Calculated properties

| crystal | symmetry | case | functional | remark | result |
|---|---|---|---|---|---|
| amorphous In-Ga-Zn-O (In:Ga:Zn = 1:3:2) | - | O atom (bonded to 1 In, 1 Ga and 2 Zn; 3.75 Å from the defect) at interstitial H (charge +1; as a hydroxyl; nearest metals Ga at 2.3 Å, Ga at 2.4 Å, Zn at 2.5 Å, Zn at 2.9 Å and Ga at 3.1 Å) | LAK on r²SCAN geometries | such values missed their lab check; a learned potential made the glass; includes a lasting rearrangement of the glass | ¹⁷O quadrupolar coupling constant C_Q 2.34 MHz |
| aqueous conversion of [Cu(C6H8N3O2)(H2O)4]⁺ (octahedral, doublet, ligand bound by 1 amine N and 1 ring N, protonated at ring N) to [Cu(C6H8N3O2)(H2O)2]⁺ (square pyramidal, doublet, ligand bound by 1 amine N, 1 carboxyl O and 1 ring N, protonated at ring N) | - | balanced by liquid water; ligand, in any protonation state: L-histidinate | LC-ωPBE-D3(BJ)/SMD//B3LYP-D4 with no outer waters | not checked against measurements | standard Gibbs energy change at 25 °C -14.1 kJ/mol |
| OH⁻-induced splitting of the Sc–O bond in a water-solvated scandium silicate cluster (Sc(OH)2(H2O)-OSi(OH)3) | - | 3 extra explicit H2O, [etchant] = 1 M, hydrolysis pathway | PBE0-D3(BJ)/SMD//B3LYP-D4 | this method missed its lab check; includes the metal's uptake of water; the metal may hold too few waters; forms with a further bridge, which can be much lower, were left out | relative Gibbs energy of the pre-reactive complex (25 °C, separated reactants as zero) -62.5 kJ/mol; activation free energy ΔG‡ for breaking the Sc-O bond at 25 °C (referenced to infinitely separated reactants) -21.6 kJ/mol; G_rel of the product complex (25 °C, reference: infinitely separated reactants) -45.9 kJ/mol |
| wurtzite AlN | P63mc | Ca_Al-Mg_Al associate, charge -1, spin 1/2, about Cs symmetry, nucleus: Ca with 5 N at 2.18 to 2.89 Å, part of the defect, 2.19 Å from the atom with the most spin | r²SCAN on HSE06 geometries | - | CQ(⁴³Ca) -2.91 MHz; Voronoi spin population of the atom 0.048 electrons |
| gaseous Cu(nacnac)(NCMe) | - | name: (acetonitrile)(N,N'-dimethyl-2,4-pentanediiminato)copper | G0W0@ωB97X-D3(BJ)//ωB97X-D3(BJ) | not checked against measurements | vertical ionization energy from occupied level 1 (counted from the HOMO, degenerate levels as one) 6.7 eV; vertical ionization energy from occupied level 2 (counted from the HOMO, degenerate levels as one) 7.7 eV; vertical ionization energy from occupied level 3 (counted from the HOMO, degenerate levels as one) 8.9 eV; vertical ionization energy from occupied level 4 (counted from the HOMO, degenerate levels as one) 9.0 eV; vertical ionization energy from occupied level 5 (counted from the HOMO, degenerate levels as one) 9.2 eV; vertical ionization energy from occupied level 6 (counted from the HOMO, degenerate levels as one) 10.1 eV |
| monoclinic HfO2(-111), bare | - | reaction TaCl5 → TaCl4* + Cl* (dissociative adsorption), A_cell = 1.31 nm² | RPBE//r²SCAN+rVV10 | not checked against measurements | adsorption energy E_ads of the reactant (negative = exothermic) -1.27 eV; E(product) − E(separated reactants) -1.07 eV; reaction energy from the separated reactants to the product, at the best site found -1.16 eV |
| aqueous conversion of [Ga(C6H15NO3)(H2O)5]³⁺ (octahedral, singlet, ligand bound by 1 alcohol O, protonated at alcohol O ×2 and amine N) to [Ga(C6H16NO3)(OH)(H2O)4]³⁺ (octahedral, singlet, ligand bound by 1 alcohol OH, protonated at alcohol O ×2, amine N and coordinated alcohol O) | - | balanced by liquid water; ligand, in any protonation state: triethanolamine | LC-ωPBE-D3(BJ)/SMD//B3LYP-D4 with no outer waters | not checked against measurements | standard Gibbs energy change at 25 °C 13.0 kJ/mol |
| additional He atom in a-TaN | - | averaged over supercells, no ZPE correction | RPBE on rescaled r²SCAN geometries | not checked against measurements; one hop may have a higher saddle; an unconverged hop may be higher; the chain of hops may not join up in DFT; for H in metallic glasses such barriers are mostly above the measured ones; a learned potential made the glass | apparent activation energy of He permeation per atom, gas-phase reference 3.99 eV; Ea for diffusion 3.10 eV |
| an O vacancy near the interface of amorphous SiO2 on β-Ga2O3(-201) | - | 3.8 Å into the β-Ga2O3 from interface 2, at a site bonded to 3 Ga | HSE06 | one site in one model; a metastable level; this method missed its lab check; includes rebonding | vertical level above valence band of β-Ga2O3 (charge +1 to 0) 3.73 eV; lattice relaxation energy following the vertical +1 → 0 transition 1.42 eV; vertical level above valence band of β-Ga2O3 (charge 0 to +1) 0.99 eV; lattice relaxation energy following the vertical 0 → +1 transition 1.32 eV; configuration coordinate displacement ΔQ for the +1/0 transition 3.8 amu^½ Å |
| the aqueous cleavage of the Al-Sb bond of AlCl2(H2O)-SbH2 (a cluster model of AlSb) by HF | - | 3 further explicit waters, etchant at 1 mol/L, a path on which the metal first binds the new group | PBE0-D3(BJ)/SMD//B3LYP-D4 | this method missed its lab check; includes the metal's uptake of water; the metal may hold too few waters | relative Gibbs energy of the pre-reactive complex (25 °C, separated reactants as zero) -4.9 kJ/mol; Gibbs free energy of the first transition state (Al-F bond formation and H transfer) relative to the separated reactants at 25 °C 22.3 kJ/mol; relative free energy of the pre-cleavage intermediate carrying a new non-aqua ligand on the metal (25 °C, sum of isolated reactants set to zero) -33.1 kJ/mol; Gibbs free energy of TS2 (Al–Sb bond cleavage with 2 H transfers) relative to the separated reactants at 25 °C 20.6 kJ/mol; G_rel of the product complex (25 °C, reference: infinitely separated reactants) -87.9 kJ/mol |
| gaseous W(CO)4(SMe2) | - | name: tetracarbonyl(dimethyl sulfide)tungsten | binary-encounter-Bethe (BEB) theory on G0W0 levels//ωB97X-D3(BJ) | not checked against measurements | electron-impact TICS at 8 eV 0.348 Å²; electron-impact TICS at 10 eV 1.68 Å²; electron-impact TICS at 12 eV 3.06 Å²; electron-impact TICS at 15 eV 5.34 Å²; electron-impact TICS at 20 eV 11.3 Å²; electron-impact TICS at 30 eV 20.1 Å² |
| P21/c monoclinic phase of HfO2 with Sc dopants on 3.12% of cation sites and P co-dopants on 3.12% | - | zero external stress, random alloy modelled by one Hf30ScPO64 SQS | LDA | not checked against measurements | relative energy (polar Pca2_1 phase = 0) -46.3 meV per formula unit |
| 4H-SiC | - | Al_Si-O_C associate, polytype 4H, defect charge +1, positions: Si (4-fold C coordination, 1.88-1.89 Å) and C (4-fold Si coordination, 1.88-1.90 Å) | r2SCAN | such values missed their lab check | initial-state C 1s core-level shift (CLS) in binding energy vs. pristine bulk, mean over 2 atoms 3.9 Å from the defect centre 0.61 eV; initial-state Si 2p core-level shift (CLS) in binding energy vs. pristine bulk, mean over 3 atoms 3.9 Å from the defect centre 0.19 eV |
| amorphous In-Ga mixed oxide with a molar In-to-Ga ratio of 3:1 | - | O atom (bonded to 3 In; 2.84 Å from the defect) at an O vacancy (charge 0; the missing O was bonded to 4 In; nearest metals In at 1.5 Å, In at 2.2 Å, In at 2.2 Å, In at 2.5 Å and In at 3.7 Å) | HSE06 on r²SCAN geometries | such values missed their lab check; a learned potential made the glass | ¹⁷O quadrupolar coupling constant C_Q 5.36 MHz |
| Nb2O5 with an amorphous structure | - | reaction Nb-O + CH3OH → Nb-OCH3 + H-O of one molecule with one Nb-O bond, after reaction at a single typical 2.15 Å bond, target Nb originally 6-fold coordinated by O, leaving O 3-fold by Nb at 118° and 131° to the bond | r²SCAN+rVV10 | a learned potential made the glass; other bonds change too; the attacked bond doesn't fully break | Nb–O distance (attacked atom to leaving atom) 2.36 angstrom; Nb–O distance (attacked atom to the molecule's O) 2.12 angstrom; separation between the incoming molecule's O and the transferred H 2.32 angstrom; distance d(O–H) between the leaving and transferred atoms 0.98 angstrom |
| aqueous [AsO3(C2H3O2)]²⁻ | - | tetrahedral, singlet, ligand bound by 1 carboxyl O; ligand, in any protonation state: acetate | ωB97M-V/SMD//B3LYP-D4 with no outer waters | - | E(HOMO) -9.567 eV; energy of the lowest unoccupied molecular orbital (which may be diffuse) 0.943 eV; solvation free energy (continuum model) -895.4 kJ/mol; dipole moment in the center-of-mass frame 6.51 D |